Simulation summary

## OSG (SiCOH) with one methyl group per three Si atoms (modeled as Si30C10O55H30), one He atom, at one cell's bottleneck, in a ring of 11 Si and 11 O atoms, centred 1.78 Å from the nearest atom of the undisturbed glass, closest contact He to H 2.09 Å
transition-state theory on r2SCAN+rVV10 results
remark: not checked against measurements; the glass is a bond-switching model; uncertain by an order of magnitude or more; a real film may be far more permeable
log10 of that cell's dilute-gas permeability in mol/(m s Pa) at 25 °C: -17.0
log10 of that cell's dilute-gas permeability in mol/(m s Pa) at 200 °C: -15.5
log10 of that cell's dilute-gas permeability in mol/(m s Pa) at 400 °C: -14.7

## amorphous SiO2 of low density, one H2 molecule, at one cell's bottleneck, in a ring of 8 Si and 8 O atoms, centred 2.79 Å from the nearest atom of the undisturbed glass, closest contact H to O 2.58 Å
transition-state theory on r2SCAN+rVV10 results
remark: not checked against measurements; the glass is a bond-switching model; may be far too high, as there is hardly a barrier; uncertain by an order of magnitude or more; a real film may be far more permeable
log10 of that cell's dilute-gas permeability in mol/(m s Pa) at 25 °C: -12.1
log10 of that cell's dilute-gas permeability in mol/(m s Pa) at 200 °C: -12.1
log10 of that cell's dilute-gas permeability in mol/(m s Pa) at 400 °C: -12.0
log10 of that cell's dilute-gas permeability in mol/(m s Pa) at 900 °C: -11.8

## SiOCN (amorphous, 11 at% H, model formula Si40O40N18C10H14), one Kr atom
transition-state theory on r2SCAN on r2SCAN+rVV10 geometries results
remark: not checked against measurements; the glass is a bond-switching model; may hold only below about 10^4 Pa; uncertain by an order of magnitude or more; a real film may be far more permeable
log10 permeability in mol/(m s Pa) at 25 °C (dilute-gas limit, median of 5 cells): -45.2

## Si44N62H26 supercell representing amorphous SiN:H with 20 at% H, one NO molecule, at one cell's bottleneck, in a ring of 9 Si and 9 N atoms, centred 1.69 Å from the nearest atom of the undisturbed glass, closest contact O to H 1.93 Å
transition-state theory on r2SCAN+rVV10 results
remark: not checked against measurements; the glass is a bond-switching model; the search can miss sites where the gas takes an electron or reacts; for the intact gas, which may also react with the glass; uncertain by an order of magnitude or more; a real film may be far more permeable
log10 of that cell's dilute-gas permeability in mol/(m s Pa) at 25 °C: -25.5
log10 of that cell's dilute-gas permeability in mol/(m s Pa) at 200 °C: -21.9
log10 of that cell's dilute-gas permeability in mol/(m s Pa) at 400 °C: -20.1

## SiBCN (amorphous, 8 at% H, model formula Si28B24N54C8H10), one NH3 molecule
transition-state theory on r2SCAN+rVV10 results
remark: not checked against measurements; the glass is a bond-switching model; for the intact gas, which may also react with the glass; uncertain by an order of magnitude or more; a real film may be far more permeable; in some cells the gas only turns or shifts at the saddle, or the barrier is only a lower bound for its path, or a lower path may be missing, or counted from a lower form of the glass
log10 permeability in mol/(m s Pa) at 200 °C (dilute-gas limit, median of 5 cells): -23.0
log10 permeability in mol/(m s Pa) at 400 °C (dilute-gas limit, median of 5 cells): -20.8

## amorphous Si42C10O64 cell representing H-free SiOC with 9 at.% C, one Cl2 molecule, at one cell's bottleneck, in a ring of 12 Si, 2 C and 10 O atoms, centred 2.88 Å from the nearest atom of the undisturbed glass, closest contact Cl to O 2.93 Å
transition-state theory on r2SCAN+rVV10 results
remark: not checked against measurements; the glass is a bond-switching model; for the intact gas, which may also react with the glass; the top is approximate, as no saddle converged; uncertain by an order of magnitude or more; a real film may be far more permeable
log10 of that cell's dilute-gas permeability in mol/(m s Pa) at 200 °C: -13.9
log10 of that cell's dilute-gas permeability in mol/(m s Pa) at 400 °C: -14.3
log10 of that cell's dilute-gas permeability in mol/(m s Pa) at 900 °C: -14.5

## amorphous Si28B6P4O75 (BPSG, 3 B : 2 P : 14 Si), one CO2 molecule, at one cell's bottleneck, in a ring of 5 Si, 3 B, 1 P and 9 O atoms, centred 1.69 Å from the nearest atom of the undisturbed glass, closest contact C to O 2.37 Å
transition-state theory on r2SCAN+rVV10 results
remark: not checked against measurements; the glass is a bond-switching model; may hold only below about 10^4 Pa; uncertain by an order of magnitude or more; a real film may be far more permeable
log10 of that cell's dilute-gas permeability in mol/(m s Pa) at 25 °C: -37.6

## PSG with a 1:8 P:Si atomic ratio (modeled as Si32P4O74), one HF molecule
transition-state theory on PBE0-D3(BJ) on r2SCAN+rVV10 geometries results
remark: not checked against measurements; the glass is a bond-switching model; may hold only below about 10^-1 Pa; uncertain by an order of magnitude or more; a real film may be far more permeable; in some cells a lower path may be missing
log10 permeability in mol/(m s Pa) at 25 °C (dilute-gas limit, median of 5 cells): -17.4

## a-C:H with 36 at.% H (modeled as C96H54), one triplet O2 molecule
transition-state theory on PBE0-D3(BJ) on r2SCAN+rVV10 geometries results
remark: not checked against measurements; the glass is a bond-switching model; the search can miss sites where the gas takes an electron or reacts; uncertain by an order of magnitude or more; a real film may be far more permeable; in some cells a lower path may be missing, or another electronic state may be lower, or the top is approximate, as no saddle converged
log10 permeability in mol/(m s Pa) at 200 °C (dilute-gas limit, median of 5 cells): -32.1
log10 permeability in mol/(m s Pa) at 400 °C (dilute-gas limit, median of 5 cells): -27.0

## organosilica glass (SiCOH) with equimolar CH3 and Si (model composition Si22C22O33H66), one triplet O2 molecule, at one cell's bottleneck, centred 1.83 Å from the nearest atom of the undisturbed glass, closest contact O to H 2.51 Å
transition-state theory on r2SCAN+rVV10 results
remark: not checked against measurements; the glass is a bond-switching model; the search can miss sites where the gas takes an electron or reacts; the top is approximate, as no saddle converged; uncertain by an order of magnitude or more; a real film may be far more permeable
log10 of that cell's dilute-gas permeability in mol/(m s Pa) at 25 °C: -14.8
log10 of that cell's dilute-gas permeability in mol/(m s Pa) at 200 °C: -14.5
log10 of that cell's dilute-gas permeability in mol/(m s Pa) at 400 °C: -14.3

## amorphous SiCN:H with a hydrogen content of 39 at.% (simulation cell Si36N22C28H54), one Xe atom
transition-state theory on PBE0-D3(BJ) on r2SCAN+rVV10 geometries results
remark: not checked against measurements; the glass is a bond-switching model; uncertain by an order of magnitude or more; a real film may be far more permeable
log10 permeability in mol/(m s Pa) at 25 °C (dilute-gas limit, median of 5 cells): -35.9
log10 permeability in mol/(m s Pa) at 200 °C (dilute-gas limit, median of 5 cells): -28.0
log10 permeability in mol/(m s Pa) at 400 °C (dilute-gas limit, median of 5 cells): -23.9

## porous low-k organosilicate glass (SiCOH) with two methyl groups per three Si atoms (simulated as Si27C18O45H54), one H2O molecule
transition-state theory on r2SCAN+rVV10 results
remark: this method missed its lab check on average over such films; the glass is a bond-switching model; uncertain by an order of magnitude or more; a real film may be far more permeable; in some cells one of the path's saddles is unconfirmed, so the barrier may be too low, or a lower path may be missing
log10 permeability in mol/(m s Pa) at 200 °C (dilute-gas limit, median of 5 cells): -11.8
log10 permeability in mol/(m s Pa) at 400 °C (dilute-gas limit, median of 5 cells): -12.1

## organosilicate glass (SiCOH) with CH2 as a quarter of its bridges (modelled as Si32C16O48H32), one Kr atom, at one cell's bottleneck, in a ring of 12 Si, 3 C and 9 O atoms, centred 1.58 Å from the nearest atom of the undisturbed glass, closest contact Kr to H 2.45 Å
transition-state theory on r2SCAN+rVV10 results
remark: not checked against measurements; the glass is a bond-switching model; uncertain by an order of magnitude or more; a real film may be far more permeable
log10 of that cell's dilute-gas permeability in mol/(m s Pa) at 200 °C: -19.5
log10 of that cell's dilute-gas permeability in mol/(m s Pa) at 400 °C: -17.8

## amorphous SiO2 with one OH group per six Si atoms (Si36O75H6 model), one Kr atom
transition-state theory on r2SCAN on r2SCAN+rVV10 geometries results
remark: not checked against measurements; the glass is a bond-switching model; uncertain by an order of magnitude or more; a real film may be far more permeable
log10 permeability in mol/(m s Pa) at 200 °C (dilute-gas limit, median of 5 cells): -31.9
log10 permeability in mol/(m s Pa) at 400 °C (dilute-gas limit, median of 5 cells): -26.7

## HfO2 glass, one He atom, at one cell's bottleneck, in a ring of 4 Hf and 4 O atoms, centred 1.2 Å from the nearest atom of the undisturbed glass, closest contact He to Hf 2.06 Å
transition-state theory on r2SCAN+rVV10 results
remark: not checked against measurements; a learned potential made the glass; bonds of the glass change; uncertain by an order of magnitude or more; a real film may be far more permeable
log10 of that cell's dilute-gas permeability in mol/(m s Pa) at 25 °C: -47.5
log10 of that cell's dilute-gas permeability in mol/(m s Pa) at 200 °C: -34.9
log10 of that cell's dilute-gas permeability in mol/(m s Pa) at 400 °C: -28.6

## Ta2O5 glass, one Ar atom
transition-state theory on r2SCAN+rVV10 results
remark: not checked against measurements; a learned potential made the glass; uncertain by an order of magnitude or more; a real film may be far more permeable; in some cells one of the path's saddles is unconfirmed, so the barrier may be too low
log10 permeability in mol/(m s Pa) at 25 °C (dilute-gas limit, median of 5 cells): -69.7
log10 permeability in mol/(m s Pa) at 200 °C (dilute-gas limit, median of 5 cells): -49.2
log10 permeability in mol/(m s Pa) at 400 °C (dilute-gas limit, median of 5 cells): -38.9

## Al2SiO5 glass, one He atom, at one cell's bottleneck, in a ring of 3 Al, 3 Si and 6 O atoms, centred 1.84 Å from the nearest atom of the undisturbed glass, closest contact He to O 2.15 Å
transition-state theory on r2SCAN+rVV10 results
remark: not checked against measurements; a learned potential made the glass; uncertain by an order of magnitude or more; a real film may be far more permeable
log10 of that cell's dilute-gas permeability in mol/(m s Pa) at 25 °C: -28.2
log10 of that cell's dilute-gas permeability in mol/(m s Pa) at 200 °C: -22.7
log10 of that cell's dilute-gas permeability in mol/(m s Pa) at 400 °C: -19.9
log10 of that cell's dilute-gas permeability in mol/(m s Pa) at 900 °C: -17.1

## hydrogenated amorphous silicon carbide (SiC:H) with 42% H (modelled as Si40C44H60), one HCl molecule, at one cell's bottleneck, in a ring of 10 Si and 10 C atoms, centred 1.63 Å from the nearest atom of the undisturbed glass, closest contact H to H 1.46 Å
transition-state theory on r2SCAN+rVV10 results
remark: not checked against measurements; the glass is a bond-switching model; for the intact gas, which may also react with the glass; uncertain by an order of magnitude or more; a real film may be far more permeable
log10 of that cell's dilute-gas permeability in mol/(m s Pa) at 25 °C: -52.9
log10 of that cell's dilute-gas permeability in mol/(m s Pa) at 200 °C: -39.2
log10 of that cell's dilute-gas permeability in mol/(m s Pa) at 400 °C: -32.2

## amorphous HfSiO4, one He atom
transition-state theory on rev-vdW-DF2 on r2SCAN+rVV10 geometries results
remark: not checked against measurements; a learned potential made the glass; uncertain by an order of magnitude or more; a real film may be far more permeable
log10 permeability in mol/(m s Pa) at 25 °C (dilute-gas limit, median of 5 cells): -22.6
log10 permeability in mol/(m s Pa) at 200 °C (dilute-gas limit, median of 5 cells): -19.2
log10 permeability in mol/(m s Pa) at 400 °C (dilute-gas limit, median of 5 cells): -17.4
log10 permeability in mol/(m s Pa) at 900 °C (dilute-gas limit, median of 5 cells): -15.6

## amorphous GeS2, one H2 molecule, at one cell's bottleneck, in a ring of 9 Ge and 9 S atoms, centred 2.64 Å from the nearest atom of the undisturbed glass, closest contact H to S 2.81 Å
transition-state theory on r2SCAN+rVV10 results
remark: not checked against measurements; a learned potential made the glass; one of the path's saddles is unconfirmed, so the barrier may be too low; uncertain by an order of magnitude or more; a real film may be far more permeable
log10 of that cell's dilute-gas permeability in mol/(m s Pa) at 25 °C: -14.9
log10 of that cell's dilute-gas permeability in mol/(m s Pa) at 200 °C: -13.7
log10 of that cell's dilute-gas permeability in mol/(m s Pa) at 400 °C: -13.0

## hydrogenated amorphous silicon carbonitride (SiCN:H) with 21% H (modelled as Si46N32C26H28), one CO molecule
transition-state theory on r2SCAN+rVV10 results
remark: not checked against measurements; the glass is a bond-switching model; for the intact gas, which may also react with the glass; may be too low, as a cell with no path isn't counted; uncertain by an order of magnitude or more; a real film may be far more permeable; in some cells the gas reacts beyond the saddle
log10 permeability in mol/(m s Pa) at 25 °C (dilute-gas limit, median of 3 cells): -40.3
log10 permeability in mol/(m s Pa) at 200 °C (dilute-gas limit, median of 3 cells): -31.3
log10 permeability in mol/(m s Pa) at 400 °C (dilute-gas limit, median of 3 cells): -26.6